- β-lanthanum scandium borate: r²SCAN (remark: signs depend on the cell's orientation) second-harmonic coefficient (d11) -2.34 pm/V
- MgScO(BO3) (space group Pmc21): r²SCAN (remark: signs depend on the cell's orientation) second-harmonic coefficient (d33) 1.89 pm/V, second-harmonic coefficient (d31) -1.60 pm/V, second-harmonic coefficient (d32) 0.56 pm/V
- Ti2Pt2InSb (space group I-42d): r²SCAN (remark: signs depend on the cell's orientation) second-harmonic coefficient (d14) -43.3 pm/V
- rhombohedral niobium titanium phosphate (space group R3c, no. 161): r²SCAN (remark: signs depend on the cell's orientation) second-harmonic coefficient (d33) -0.75 pm/V, second-harmonic coefficient (d22) 0.10 pm/V, second-harmonic coefficient (d31) -0.03 pm/V
- hemimorphite (Zn4Si2O7(OH)2·H2O): r²SCAN (remark: signs depend on the cell's orientation) second-harmonic coefficient (d33) 0.69 pm/V, second-harmonic coefficient (d32) -0.23 pm/V, second-harmonic coefficient (d31) 0.04 pm/V
- Zn3BeS4 (space group R3m): r²SCAN (remark: signs depend on the cell's orientation) second-harmonic coefficient (d33) -8.86 pm/V, second-harmonic coefficient (d22) -5.73 pm/V, second-harmonic coefficient (d31) 3.99 pm/V
- sodalite-type Sr4Al6O12Te: r²SCAN (remark: signs depend on the cell's orientation) second-harmonic coefficient (d14) -1.12 pm/V
- trigonal ordered Ge0.75Si0.25O2 (space group P3221, no. 154): r²SCAN (remark: signs depend on the cell's orientation) second-harmonic coefficient (d11) -1.26 pm/V
- RbOH (space group Cmc21): r²SCAN (remark: signs depend on the cell's orientation) second-harmonic coefficient (d33) -0.94 pm/V, second-harmonic coefficient (d32) -0.68 pm/V, second-harmonic coefficient (d31) -0.13 pm/V
- tetragonal Cu4TiTe4 (space group I-42m, no. 121): r²SCAN (remark: signs depend on the cell's orientation) second-harmonic coefficient (d14) -148 pm/V
- K3B6O10Cl (space group R3m): r²SCAN (remark: signs depend on the cell's orientation) second-harmonic coefficient (d22) 1.05 pm/V, second-harmonic coefficient (d33) 0.41 pm/V, second-harmonic coefficient (d31) -0.06 pm/V
- cubic MgZrIrAl (space group F-43m, no. 216): r²SCAN (remark: signs depend on the cell's orientation) second-harmonic coefficient (d14) -13.4 pm/V
- LN-type zinc metastannate: r²SCAN (remark: signs depend on the cell's orientation) second-harmonic coefficient (d31) 1.56 pm/V, second-harmonic coefficient (d33) -0.78 pm/V, second-harmonic coefficient (d22) 0.70 pm/V
- cubic YOF (space group F-43m): r²SCAN (remark: signs depend on the cell's orientation) second-harmonic coefficient (d14) 5.79 pm/V
- orthorhombic NaLa(CO3)2 (space group Pmc21, no. 26): r²SCAN (remark: signs depend on the cell's orientation) second-harmonic coefficient (d32) -2.17 pm/V, second-harmonic coefficient (d31) 1.53 pm/V, second-harmonic coefficient (d33) 0.18 pm/V
- triclinic Sc11Nb3O24 (space group P1, no. 1): r²SCAN (remark: signs depend on the cell's orientation) second-harmonic coefficient (d22) -0.78 pm/V, second-harmonic coefficient (d11) 0.63 pm/V, second-harmonic coefficient (d33) -0.54 pm/V, second-harmonic coefficient (d32) 0.53 pm/V, second-harmonic coefficient (d23) -0.33 pm/V, second-harmonic coefficient (d12) 0.27 pm/V
- kurgantaite (SrCaB5O9Cl·H2O): r²SCAN (remark: signs depend on the cell's orientation) second-harmonic coefficient (d22) -1.02 pm/V, second-harmonic coefficient (d33) 0.94 pm/V, second-harmonic coefficient (d11) -0.86 pm/V, second-harmonic coefficient (d31) -0.72 pm/V, second-harmonic coefficient (d13) 0.51 pm/V, second-harmonic coefficient (d12) 0.49 pm/V
- tetragonal CaAg2ZrF8 (space group I-4, no. 82): r²SCAN (remark: signs depend on the cell's orientation) second-harmonic coefficient (d31) -0.56 pm/V, second-harmonic coefficient (d14) -0.04 pm/V
- ZnInAlS4 (space group I-4): r²SCAN (remark: signs depend on the cell's orientation) second-harmonic coefficient (d14) 12.2 pm/V, second-harmonic coefficient (d31) 3.27 pm/V
- triclinic ZnGa2Te2Se2 (space group P1, no. 1): r²SCAN (remark: signs depend on the cell's orientation) second-harmonic coefficient (d33) 5.95 pm/V, second-harmonic coefficient (d11) -5.41 pm/V, second-harmonic coefficient (d16) 3.19 pm/V, second-harmonic coefficient (d13) 3.17 pm/V
- monoclinic LuYO2(O2) (space group Cm, no. 8): r²SCAN (remark: signs depend on the cell's orientation) second-harmonic coefficient (d11) -0.98 pm/V, second-harmonic coefficient (d31) 0.69 pm/V, second-harmonic coefficient (d33) 0.61 pm/V, second-harmonic coefficient (d13) -0.30 pm/V, second-harmonic coefficient (d32) 0.08 pm/V, second-harmonic coefficient (d12) 0.06 pm/V
- tetragonal Ag2CdGeS4 (space group I-42m, no. 121): r²SCAN (remark: signs depend on the cell's orientation) second-harmonic coefficient (d14) -14.8 pm/V
- trigonal InAl2F9 (space group P321, no. 150): r²SCAN (remark: signs depend on the cell's orientation) second-harmonic coefficient (d11) 0.21 pm/V
- tetragonal BaSrMg2F8 (space group I-4, no. 82): r²SCAN (remark: signs depend on the cell's orientation) second-harmonic coefficient (d31) -0.02 pm/V, second-harmonic coefficient (d14) -0.01 pm/V